Simulation summary

PBE+D3(BJ) gives ordered Hf0.8Zr0.2S2 [C2/m, monoclinic] (remark: without LO-TO splitting) a highest zone-center phonon frequency of 334 cm-1.
RPBE gives MgZnSi2O6 [R3, rhombohedral] (remark: doubtful: it includes the strain energy of another functional's geometry) a formation energy of -2.23 eV/atom.
PBEsol gives a sheet of WSeTe a mean in-plane Young's modulus of the sheet of 110.8 N/m.
PET-OMat-S+D3(BJ) (machine-learned potential) gives Ga4Te3S [P3m1] a bulk modulus of 25 GPa.
LDA gives a sheet of Bi2Te2Se [R3m, rhombohedral] (2 monolayers) (remark: doubtful) an electron affinity of 4.30 eV.
PET-OMat-S (machine-learned potential) gives IrNi3Ge2Si2 [Pm] a formation energy of -0.41 eV/atom.
PBEsol predicts that a (111) film of W (~7 Å thick, outermost W replaced by Ag) has a density of states within about 0.2 eV of the Fermi level of 0.942 states/eV per atom.
PBEsol gives InGa2AlO6 [Cm, monoclinic] a calculated band gap of 2.19 eV.
PET-OMat-S (machine-learned potential) gives MnFe3B2 [Fmm2] a formation energy of -0.31 eV/atom.
PBEsol gives the (110) CoNi surface [P4/mmm, tetragonal] (slab thickness = 3.5 Å) a mean distance to the nearest neighbour of 2.346 Å, a distance between the film's outermost nuclei of 1.649 Å and a shortest distance between two atoms of 2.322 Å.
r2SCAN predicts that Pb substituting for Ta in Ti2VTa2C5 [R-3m] (16.7% Pb) has a density of states within about 0.4 eV of the Fermi level of 0.334 states/eV per atom.
As measured, ZnSe (F-43m) has an ionisation energy of 6.7 eV (approximate value). HSE06@PBE gives the (10-10) wurtzite ZnSe surface [P63mc, hexagonal] (slab thickness = 6.9 Å) an ionization energy of 6.34 eV.
SevenNet-l3i5 (machine-learned potential) gives MgPb4SnS6 [P2/m] a shear modulus (Hill average) of 25.14 GPa, a Young's modulus (Hill average) of 65.46 GPa, a Poisson's ratio (Hill average) of 0.302, a longitudinal speed of sound in a polycrystal of 3.726 km/s, a transverse speed of sound in a polycrystal of 1.984 km/s and an elastic Debye temperature of 225.0 K.
PBEsol predicts that the (010) LaAu surface [Cmcm, orthorhombic] (slab thickness = 11.4 Å) has a density of states within about 0.2 eV of the Fermi level of 1.024 states/eV per atom.
PBE gives the (11-20) PtAuIn4 surface [R-3m, rhombohedral] (slab thickness = 9.3 Å) a surface energy of 0.67 J/m2.
PBEsol predicts that a (10-10) film of TaN (~8 Å thick, outermost Ta replaced by V) has a net magnetic moment of 0.21 μB/atom.